Calculations on substitutional Mn on the Cu site (site 3 of 3) in orthorhombic Pt2Cu5Zn (Pbam, orthorhombic) (1 out of 20) with DFT (r2SCAN) (remark: doubtful: it includes the strain energy of another functional's geometry) yield an energy of substitution of -0.5 eV.
Calculations on tetragonal Zr3RuZn2 (P4/mmm, tetragonal) with PET-OMAD-S (machine-learned potential) yield a Voigt–Reuss–Hill shear modulus of 43.61 GPa, a polycrystalline Young's modulus (Hill) of 117.4 GPa, a c11 of 172.5 GPa, a c12 of 105.3 GPa, a c13 of 110.3 GPa and a c33 of 146.6 GPa.
Calculations on monoclinic Bi3SbO6 (Pc, monoclinic) with hybrid DFT (HSE06) (remark: doubtful: it includes the strain energy of another functional's geometry) yield a mixing enthalpy with respect to P21/c Bi2O3 and P21/c Sb2O3 of 7.458 meV per atom.
With hybrid DFT (HSE06), we obtain for the orthorhombic SnGeTe3(010) surface (Ima2, orthorhombic) (6.3 Å thick film) an electronic density of states near the Fermi level (within about 0.2 eV) of 0.158 states/eV per atom.